At the ωB97M-V/SMD//B3LYP-D4 with 12 explicit outer waters and a learned potential's vibrations level, the aqueous conversion of [WO2(C6H4NO2)(OH)2]⁻ (octahedral, singlet, ligand bound by 1 carboxyl O and 1 ring N) to [WO3(C6H4NO2)(H2O)]⁻ (octahedral, singlet, ligand bound by 1 carboxyl O and 1 ring N) (balanced by liquid water; ligand, in any protonation state: picolinate) (remark: not checked against measurements; unsure by about 10 kJ/mol) shows a standard Gibbs energy change (ΔG°, 25 °C) of 9.0 kJ mol⁻¹. According to r²SCAN, an O atom (bonded to 4 Zn; 3.72 Å from the defect) at interstitial H (charge +1; as a hydroxyl; nearest metals Zn at 2.4 Å, Ga at 2.5 Å, Zn at 2.6 Å, Zn at 2.6 Å and Zn at 2.8 Å) in amorphous ternary oxide containing gallium and zinc in a mole ratio of 1 to 5 (remark: such values missed their lab check; a learned potential made the glass; includes a lasting rearrangement of the glass; the sign means little, as η is near 1) has a ¹⁷O QCC (C_Q) of 3.18 MHz and a η (EFG) of 0.97. According to r²SCAN, interstitial Pt (Ptᵢ) diffusion in cubic yttria (path: the lowest for long-range travel, charge 0) (remark: a rival form or path lies close; not checked against measurements) has an Em(ΔV/V0 = -1.5%, hydrostatic strain) of 1.373 eV, an Em(ΔV/V0 = +1.5%, hydrostatic strain) of 1.601 eV, a migration energy at -2% biaxial strain in the (001) plane for the most favorable orientation of 1.179 eV, a migration energy at +2% biaxial strain in the (001) plane for the most favorable orientation of 1.514 eV, a diffusion barrier for the most favourable orientation under uniaxial [110] loading, strain -1% of 1.403 eV and a diffusion barrier for the most favourable orientation under uniaxial [110] loading, strain +1% of 1.456 eV. According to ωB97M-V/SMD//B3LYP-D4 with no outer waters and a literature proton hydration energy, the aqueous equilibrium [Pd(HSO4)(H2O)3]⁺ ⇌ [Pd(SO4)(H2O)3] + H⁺ (ligand, in any protonation state: sulfate) (remark: this method missed its lab check; the method's mean absolute error on like measurements is 4.1 log units) has an ionisation constant pKa at 25 °C of -7.8 and a standard Gibbs free energy of reaction at 25 °C of -44.7 kJ mol⁻¹. At the HISS level, a substitutional Sb atom complexed with interstitial Si in diamond cubic silicon (total magnetic moment 1 μB for q = +2 and 0 μB for q = +1) (remark: it has rearranged away from the named sites; the pair isn't bound at some charges; such values missed their lab check) shows a full width at half maximum of the emission band at 0 K for electron capture at charge +2 of 0.13 eV and a photoluminescence linewidth at 0 K for recombination of a valence-band hole with the defect in charge state +1 of 0.16 eV. At the r2SCAN ΔSCF level, B on Al's site next to Mg on Al's site in wurtzite AlN [P63mc] (charge -1, atom: Mg with 4 N at 2.01 to 2.07 Å, part of the defect) (remark: such values missed their lab check, which had only other elements; the frozen core may make Mg's shifts 10 to 20% too large) shows a Mg 2p core-level shift with respect to Mg_Al in the -1 charge state of 0.11 eV, an initial-state Mg 2p binding-energy shift with respect to the Mg_Al defect with charge -1 of 0.13 eV and a Mg 2p XPS shift due to final-state effects (referenced to magnesium substituting for aluminum in the -1 charge state) of -0.02 eV. At the r2SCAN with a full core hole level, an O atom (of a hydroxyl; neighbours In at 2.01 Å (which has 5 O), In at 2.16 Å (6 O), In at 2.49 Å (5 O); H at 1.043 Å; 1.04 Å from the defect) at interstitial H (charge +1; as a hydroxyl; nearest metals In at 2.5 Å, In at 2.6 Å, In at 2.6 Å, In at 2.7 Å and In at 3.2 Å) in amorphous In-Ga-Zn-O (In:Ga:Zn = 10:1:1) (remark: such values missed their lab check; a learned potential made the glass) shows an O K-edge XANES onset shift (same atom, with defect minus without) of 1.73 eV and a ΔE_centroid (O K-edge XAS, relative to the same atom without the defect) of 1.24 eV. At the rev-vdW-DF2//r2SCAN+rVV10 level, the ligand transfer Cl* + Si(CH3)3(NMe2) → NMe2* + SiCl(CH3)3, which hands NMe2 to a top Hf atom (originally bonded to 4 O and 3 Cl) on Cl-terminated (1̄11) surface of monoclinic HfO₂ with 9.2 Cl atoms per nm² (1.31 nm² supercell) (remark: not checked against measurements; a far lower form of the product probably exists; includes the strain of a crowded layer; the product has a lower form) shows an E_rxn, isolated reactants to isolated products of 1.18 eV and an energy of the desorbed gaseous product relative to its adsorbed state of 0.31 eV. At the r2SCAN on r2SCAN+rVV10 geometries level, one Ne atom in non-crystalline LaAlO₃ (guest in the most stable position of one cell, its centre 2.43 Å from the nearest atom of the empty glass, nearest guest–host pair Ne–O at 2.57 Å) (remark: not checked against measurements; a learned potential made the glass) shows a solution energy E_sol (gas-phase reference, negative = bound) of 0.48 eV. At the HSE06 on r2SCAN geometries level, an O atom (bonded to 2 In and 1 Ga at 1.86 to 2.14 Å) (the 3rd highest in coupling of 3 such) in amorphous In-Ga-Zn-O (In:Ga:Zn = 2:3:1) (quenched sample no. 3, free of defects) (remark: such values missed their lab check; a learned potential made the glass) shows a ¹⁷O QCC (C_Q) of 3.77 MHz. At the scalar-relativistic r2SCAN level, an isolated pair of neutral Re and Ir atoms (lowest electronic state found, relative to the separate atoms) (remark: not checked against measurements; lacks spin-orbit coupling, which matters here) shows a potential energy of interaction with the atoms 1.8 Å apart of -0.277 eV and a potential energy of interaction with the atoms 2 Å apart of -3.402 eV. According to r2SCAN-D4/SMD//B3LYP-D4, the aqueous cleavage of the Si-H bond of Si(CH3)3-H (a cluster model of hydrogen-rich SiC or SiCO) by F⁻ (3 added explicit waters, c(etchant) = 1 mol/L, along the associative path) (remark: this method missed its lab check) has a ΔG(separated reactants → reactant complex) at 25 °C of 24.6 kJ mol⁻¹, a G(TS1) − G(separated reactants) for Si–F formation at 25 °C of 101.8 kJ mol⁻¹, a relative Gibbs energy of intermediate 1 (adduct, 25 °C, separated reactants = 0) of 96.5 kJ mol⁻¹, a Gibbs free energy of TS2 (Si–H bond cleavage) relative to the separated reactants at 25 °C of 97.5 kJ mol⁻¹, a Gibbs free energy change at 25 °C from the separated reactants to the second intermediate, with the bond broken and a new group bonded to the central atom of 70.1 kJ mol⁻¹ and a free energy of the third activated complex (H transfer) relative to the sum of the individual reactant free energies at 25 °C of 76.1 kJ mol⁻¹. At the r²SCAN level, an O atom (neighbours Zn at 1.99 Å (which has 4 O), Zn at 2.04 Å (4 O), In at 2.11 Å (4 O), In at 2.23 Å (6 O)) in amorphous In-Ga-Zn-O (In:Ga:Zn = 2:1:1) (quenched sample no. 8, free of defects) (remark: not checked against measurements; a learned potential made the glass) shows a ΔEB(O 1s, initial state) with respect to the pristine-film O average of 0.74 eV. According to r2SCAN on HSE06 geometries, Cr on the Ge site in rutile germania (charge +1, spin 1/2, about D2h symmetry, nucleus: O with 1 Cr at 1.88 Å and 2 Ge at 1.91 Å, 1.88 Å from the atom with the most spin, mean of 2 alike) (remark: in a test radical the isotropic part was over 25% off the all-electron value) has an a_iso(¹⁷O) of 2.91 MHz and an anisotropic ¹⁷O hyperfine coupling constant b (A∥ = a + 2b) of -2.05 MHz. According to r2SCAN+rVV10, nonpolar layered hexagonal Zn₀.₆₇Mg₀.₃₃O in which the layers are held flat, sodium substitutes for 8.33% of the cations and 4.17% of the oxygen sites are left empty to compensate (relaxed lattice parameters and positions (zero stress), one Zn₂₈Mg₁₆Na₄O₄₆ SQS, no configurational averaging) has a unit-cell volume per cation site of 22.69 Å3 and a c/a of 1.248. According to HSE06 ΔSCF on r2SCAN+rVV10 geometries, a C atom (in C3H9Si; bonded to 3 H and Si; one of 3 alike) of reacted SiMe3Cl (split into C3H9FSi (with F from the slab, with no bond to the surface) and Cl (on Ga)) on GaN(10-10), with one F on each top Ga and one H on each top N (coverage 1.01 per nm²) (remark: its lab check passed, but had no case like this; other products may be lower) has a C 1s binding energy (referenced to the vacuum level of the adsorbate-free surface, calibrated to one measured line) of 289.95 eV. At the HISS level, Mn on the Al site in α-aluminum oxide [R3̄c] (total magnetic moment 3 μB for q = +1 and 4 μB for q = 0) (remark: a lower electronic state was found; the carrier changes its orbital on the way; such barriers missed their lab check, and real ones can be far lower) shows a classical h⁺ capture barrier (CCD curve crossing, q_initial = 0) of 0.40 eV and a Marcus-theory energy barrier to hole capture, initial charge 0 of 0.27 eV. According to DD-PBE0 on HSE06 geometries, Ca on Zr's site next to a vacancy of O in monoclinic ZrO2 [P21/c] (charge +1, spin 1/2, on the O site with 3 Zr at a mean 2.09 Å, about C1 symmetry, nucleus: O with 3 Zr at 2.03 to 2.17 Å, 2.96 Å from the atom with the most spin) (remark: this charge is never the stable one) has an a_iso(¹⁷O) of -2.71 MHz, an anisotropic ¹⁷O hyperfine coupling constant b (A∥ = a + 2b) of -3.90 MHz, a nuclear quadrupole coupling constant of ¹⁷O of -0.87 MHz and a spin-up minus spin-down electron count in the atom's Voronoi cell of 0.021 electrons. At the ωB97X-D3(BJ) level, gaseous Ru(NH2)2(tmm)(CO)2 (tmm: trimethylenemethane) (remark: a species has a lower, rearranged form) shows a dipole moment μ of 0.10 D. According to r2SCAN+rVV10, the band of the symmetric C-H stretch of CH3 bonded to Si (2 modes per cell) at the reacting site before the step O-H* + SiMe3(NMe2) → O-SiMe3* + HNMe2 on SiO₂(101) (α-cristobalite) terminated by 2.4 OH and 2.4 trimethylsilyloxy groups per nm² (1.6 nm² surface cell) (remark: such values missed their lab check in r2SCAN+rVV10; one of several forms of this termination) has a harmonic vibrational frequency (intensity-weighted average) of 3015 1/cm, a band position with Morse anharmonic correction of 2889 1/cm and a harmonic frequency of the deuterated isotopologue (D replacing H) of 2167 1/cm. According to RPBE, a substitutional Re atom complexed with a lattice vacancy in α-cobalt (in the most stable geometry along its diffusion pathway) (remark: a rival form or path lies close; this method missed its lab check) has a trace of the relaxation volume tensor of -0.4 Å3. According to rev-vdW-DF2, CoCl adsorbed on the I-precovered (5.1 nm⁻²), Co/Si-terminated CoSi(100) surface (supercell area of 1.17 nm²) (remark: this method missed its lab check on clean surfaces; the search may have missed a lower arrangement of the layer) has an E_f [reference phases: Co(s), HCl(g), H₂(g)] of -0.40 eV and a change in adsorption energy relative to the clean surface (positive = weaker binding) of 0.44 eV. At the HSE06 on r2SCAN geometries level, an O atom (bonded to 3 In and 1 Zn; 3.92 Å from the defect) at interstitial H (charge -1; as a hydroxyl; nearest metals In at 2.6 Å, In at 2.6 Å, In at 2.6 Å, Ga at 2.7 Å and Zn at 2.9 Å) in amorphous In-Ga-Zn-O (In:Ga:Zn = 5:1:6) (remark: such values missed their lab check; a learned potential made the glass; it may ionize in a larger cell; metals trap two of the electrons, and in HSE06 such forms are almost never as stable as charge +1; includes a lasting rearrangement of the glass) shows a ¹⁷O QCC (C_Q) of 2.99 MHz. According to LC-ωPBE-D3(BJ)/SMD//B3LYP-D4, the reaction in water of the H₂F₃⁻ anion with the silicon nitride model compound SiH(OH)₂-NHSiH₃ to break the Si–N bond (3 added explicit waters, c(etchant) = 1 mol/L, along the associative path) (remark: this method missed its lab check; the change with temperature is unreliable; ωB97M-V's Si-N barriers are far below those from measured etch rates) has a log10 of the pseudo-first-order Eyring rate constant per bond in s⁻¹ at 80 °C and 1 mol/L etchant of 3.8. According to harmonic transition-state theory on optB88-vdW//rev-vdW-DF2, the reaction Ti(CH3)2Cp2* → Ti(CH3)Cp2* + CH3* on Si-terminated C54-TiSi2(111) precovered with 5.5 I per nm² (1.82 nm² cell) (remark: the same calculation in rev-vdW-DF2 missed its lab check on clean surfaces' barriers; the surface itself rearranges; no saddle, and the path may rise further; may be too fast, as any rise to the separated fragments isn't counted) has a log10 k_fwd (s⁻¹) at 200 °C of 9.5, a log10 k_fwd (s⁻¹) at 300 °C of 9.9 and a log10 k_fwd (s⁻¹) at 400 °C of 10.2. According to r2SCAN+rVV10, the reaction Ta-N + H2 → Ta-H + H-N of one molecule with one Ta-N bond in amorphous Ta3N5 (at one 2.18 Å bond picked as typical, with the attacked Ta bonded to 6 N, and the leaving N to 3 Ta at angles of 92° and 95° to the bond) (remark: a learned potential made the glass; other bonds change too; the attacked bond doesn't fully break) has a zero-point energy correction to the reaction energy (relative to the free gas and the empty glass) of 0.27 eV. At the PBEsol ΔSCF on HSE06 geometries level, a Hf atom (bonded to 1 H at 1.98 Å and 6 O at 2.03 to 2.30 Å; bonded to the added H; 5.7 Å into the amorphous HfO2 from the other interface) at interstitial H (charge -1; 4.2 Å into the amorphous HfO2 from the interface) in a stack of amorphous HfO₂ film on amorphous Al₂O₃ (remark: atoms' shifts narrowly missed their lab check; one small model of the interface; includes a wider rearrangement of the stack; the frozen core made Hf's shifts 21% too large in test molecules) shows a defect-induced shift in the Hf 4f binding energy of the same atom of -0.23 eV, a Hf 4f initial-state shift referenced to the same atom without the defect of -0.13 eV and a final-state (screening) contribution to the Hf 4f binding energy shift relative to the same atom in the defect-free structure of -0.10 eV. According to HSE06 on r2SCAN geometries, a Zn atom (bonded to 4 O; 3.25 Å from the defect) at an O vacancy holding one H (charge +1; as H on metal; the missing O was bonded to 1 In, 1 Ga and 1 Zn; nearest metals Ga at 1.9 Å, In at 2.1 Å, Zn at 2.2 Å, Ga at 3.5 Å and Zn at 3.6 Å) in amorphous In-Ga-Zn-O (In:Ga:Zn = 1:4:1) (remark: such values missed their lab check; a learned potential made the glass) has a C_Q (e²qQ/h) of ⁶⁷Zn of -20.2 MHz. According to PBE0-D3(BJ)//ωB97X-D3(BJ), the gas-phase abstraction Cu(hfac)(cod) + OH → Cu(cyclo[CH2CH2CHCHCH2CHCHCH])(hfac) + H2O (cod: 1,5-cyclooctadiene, hfac: hexafluoroacetylacetonate) (remark: the same calculation in ωB97M-V missed its lab check on activation energies) has an activation enthalpy ΔH‡ at 298 K for the doublet pathway from isolated reactants of -67.8 kJ mol⁻¹. At the GGA-PBEsol level, adsorbed atomic F on the (111) surface of Rh [Fm-3m] (unreconstructed, with the B step (close-packed, with a triangular microfacet), on the vicinal (332) surface with terraces 12.3 Å wide, one F per 8.0 Å of step, with F in the terrace's middle, bonded to 1 Rh of the terrace) shows a height relative to the unrelaxed terrace of 1.94 Å and a nearest F–Rh separation of 1.94 Å. According to RPBE, an ordered alloy with Co substituting for 1 of 16 Ru atoms in ruthenium metal [P6₃/mmc] (Ru₁₅Co (P6̄m2), uncharged cell, stretched in the [0001] direction with all other strains free to relax) (remark: may be of another magnetic state) has a true tensile stress at 10% strain of 35.3 GPa and a true tensile stress at 12.5% strain of 33.9 GPa. According to r2SCAN molecular dynamics, one impact of a neutral 25 eV Ar atom on β-Si₃N₄(0001), bare and reconstructed (incidence: normal, impact parameters: 0.67 Å (N, 0.5 Å deep) and 1.64 Å (Si, 0.9 Å deep), slab temperature: 0 K, depth origin: topmost host atom, positive downward) (remark: one trajectory, not a mean) has a substrate kinetic energy Ek at 1.2 fs of 0.00 eV, a substrate kinetic energy Ek at 7.1 fs of 0.00 eV, a substrate kinetic energy Ek at 13.1 fs of 0.09 eV, a substrate kinetic energy Ek at 19.7 fs of 2.16 eV, a substrate kinetic energy Ek at 21.2 fs of 3.29 eV and a substrate kinetic energy Ek at 29.4 fs of 8.22 eV.